DFT results

Q: What does r2SCAN+rVV10 give for CaK2MgSb2 (P-4m2)?
A: The electron density of states mass is 0.21 m_e, the effective density of conduction states at 300 K is 2.4e+18 per cm³, the distance to the next conduction band is 0.43 eV, the hole mass is 2.0 m_e, the hole density of states mass is 13 m_e and the effective density of valence states at 300 K is 1.1e+21 per cm³.

Task: estimate the r2SCAN+rVV10 result for C8H16Cl3N4S2Sb (P-1).
Answer: electron density of states mass 5.3 m_e, effective density of conduction states at 300 K 3e+20 per cm³, distance to the next conduction band 0.03 eV, hole mass 2.6 m_e, hole density of states mass 4.0 m_e and effective density of valence states at 300 K 2e+20 per cm³

Q: What does r2SCAN+U give for F6MoSc (Fm-3m)?
A: The electron density of states mass is 3.3 m_e, the effective density of conduction states at 300 K is 1.5e+20 per cm³, the distance to the next conduction band of its spin is 0.17 eV, the hole mass is 6.2 m_e, the hole density of states mass is 7.8 m_e and the effective density of valence states at 300 K is 5.5e+20 per cm³.

Task: estimate the r²SCAN result for AtKO6Pt (P312).
Answer: electron density of states mass 2.6 m_e, effective density of conduction states at 300 K 1e+20 per cm³, distance to the next conduction band 2.04 eV, hole mass 4.5 m_e, hole density of states mass 11 m_e and effective density of valence states at 300 K 8.6e+20 per cm³

Q: What does r2SCAN+rVV10 give for C14H12CdN4OS2 (C2/c)?
A: The electron density of states mass is 2.3 m_e, the effective density of conduction states at 300 K is 8.6e+19 per cm³, the distance to the next conduction band is 0.00 eV, the hole mass is 2.2 m_e, the hole density of states mass is 3.2 m_e and the effective density of valence states at 300 K is 1.4e+20 per cm³.

Q: What does r²SCAN give for GaO3Sc (C2/c)?
A: The electron density of states mass is 0.54 m_e, the effective density of conduction states at 300 K is 1e+19 per cm³, the distance to the next conduction band is 0.74 eV, the hole mass is 2.4 m_e, the hole density of states mass is 2.9 m_e and the effective density of valence states at 300 K is 1.3e+20 per cm³.

Task: estimate the r²SCAN result for AsO8Sc2V (I-4m2).
Answer: electron density of states mass 1.9 m_e, effective density of conduction states at 300 K 6.6e+19 per cm³, distance to the next conduction band 0.29 eV, hole mass 3.6 m_e, hole density of states mass 4.4 m_e and effective density of valence states at 300 K 2.3e+20 per cm³

Q: What does r²SCAN give for In2Li3O12P3 (P21/c)?
A: The electron density of states mass is 0.56 m_e, the effective density of conduction states at 300 K is 1.1e+19 per cm³, the distance to the next conduction band is 0.71 eV, the hole mass is 9.5 m_e, the hole density of states mass is 13 m_e and the effective density of valence states at 300 K is 1.2e+21 per cm³.

Q: What does r2SCAN+rVV10 give for BaO8Os2 (C2/m)?
A: The electron density of states mass is 2.7 m_e, the effective density of conduction states at 300 K is 1.1e+20 per cm³, the distance to the next conduction band of its spin is 0.30 eV, the hole mass is 7.5 m_e, the hole density of states mass is 14 m_e and the effective density of valence states at 300 K is 1.4e+21 per cm³.

Task: estimate the r²SCAN result for LiBa2AlO4 (P21/m).
Answer: electron density of states mass 1.2 m_e, effective density of conduction states at 300 K 3.1e+19 per cm³, distance to the next conduction band 0.47 eV, hole mass 5.3 m_e, hole density of states mass 6.3 m_e and effective density of valence states at 300 K 3.9e+20 per cm³

Task: estimate the r2SCAN+rVV10 result for ordered Sr0.5Ca0.5Po (R-3m).
Answer: electron density of states mass 0.93 m_e, effective density of conduction states at 300 K 2.2e+19 per cm³, distance to the next conduction band 1.69 eV, hole mass 0.57 m_e, hole density of states mass 0.83 m_e and effective density of valence states at 300 K 1.9e+19 per cm³

Task: estimate the r²SCAN result for HfLaO11Ta3 (C2).
Answer: electron density of states mass 8.5 m_e, effective density of conduction states at 300 K 6.3e+20 per cm³, distance to the next conduction band 0.04 eV, hole mass 2.0 m_e, hole density of states mass 2.1 m_e and effective density of valence states at 300 K 7.4e+19 per cm³